Simulation summary

AgLi₂Sb in Amm2, fixed In₂AgSb cell by PBEsol → DOS near E_F (about ±0.2 eV) 0.330 states/eV per atom, mean carrier speed at the Fermi energy 4.494 10⁵ m/s
Hf4TiMo in Amm2 by PBEsol → DOS near E_F (about ±0.2 eV) 1.235 states/eV per atom